At the DFT-LDA level, In3Se4 (C2/m) shows a density of states within about 0.2 eV of the Fermi level of 0.213 states/eV per atom.
At the rev-vdW-DF2 level, an isolated sheet of monoclinic MoTiSe4 (C2/m) (2 layers thick) shows a density of states within about 0.2 eV of the Fermi level of 0.613 states/eV per atom.
According to r2SCAN+SOC, the cubic BiPdAs(001) surface (P213) (6.3 Å slab) (remark: doubtful) has a density of states within about 0.2 eV of the Fermi level of 0.458 states/eV per atom.
According to GGA-PBEsol, a (001) film of Ir6NiGa5 (about 13 Å thick ({110} on the underlying cubic axes), with Cd for the outermost Ga) has a density of states within about 0.2 eV of the Fermi level of 0.679 states/eV per atom, a spin polarisation near the Fermi level of -7.38 % and a largest spin moment on one atom of 0.442 μB.
According to HSE12s, the (11-20) surface of TiNb3C2P2 (P3m1) (8.1 Å film) has a density of states within about 0.2 eV of the Fermi level of 0.406 states/eV per atom.
According to GGA-PBEsol, the (001) surface of NaRuPb2O6 (P21/c) (8.1 Å film) (remark: doubtful: the cells may differ in a second way, such as a distortion that only some of them made, so their differences needn't come from the stated change) has a density of states within about 0.2 eV of the Fermi level of 0.228 states/eV per atom, a spin polarisation near the Fermi level of 76.35 % and a largest spin moment on one atom of 0.510 μB.
According to GGA-PBEsol, rhombohedral Sn6CuNi (R-3) (remark: doubtful) has a density of states within about 0.2 eV of the Fermi level of 0.371 states/eV per atom.
According to GGA-PBEsol, the (100) surface of WTi3Mo2C6 (C2/m) (13.7 Å film) has a density of states within about 0.2 eV of the Fermi level of 0.400 states/eV per atom.
According to GGA-PBEsol, a slab model of the (010) surface of CuPdSr3 (slab thickness of about 8 Å, surface indexed in the ordered cell) has a density of states within about 0.2 eV of the Fermi level of 0.657 states/eV per atom.
According to TASK, the hexagonal InTi4C2P(11-20) surface (P-6m2) (6.2 Å slab) has a density of states within about 0.2 eV of the Fermi level of 0.554 states/eV per atom.
At the optB86b-vdW level, a slab model of the (110) surface of Al2Pd (approximately 15 Å thick, with Cd on the outermost Al sites) (remark: doubtful) shows a density of states within about 0.2 eV of the Fermi level of 0.424 states/eV per atom.
At the GGA-PBEsol level, the cubic Al3Cr2(001) surface (P4132) (6.5 Å slab) (remark: doubtful) shows a density of states within about 0.2 eV of the Fermi level of 0.764 states/eV per atom, a spin polarisation near the Fermi level of 1.86 % and a largest spin moment on one atom of 1.812 μB.
At the r²SCAN level, the (11-20) surface of KZrTe2 (R3m) (4.1 Å film) (remark: doubtful: the cell's symmetry or starting geometry may have kept it from a lower structure) shows a density of states within about 0.2 eV of the Fermi level of 0.938 states/eV per atom.
According to GGA-PBEsol, a (010) film of Sc3In2Se6 (about 12 Å thick (on the ordered crystal's own axes), with Ga for the outermost In) has a density of states within about 0.2 eV of the Fermi level of 0.309 states/eV per atom.
At the HSE level, the (100) surface of CaYZn4 (Immm) (4.4 Å film) shows a density of states within about 0.2 eV of the Fermi level of 0.787 states/eV per atom.
According to HSE, the InTi2N MAX phase(10-10) surface (10.6 Å slab) has a density of states within about 0.2 eV of the Fermi level of 0.580 states/eV per atom.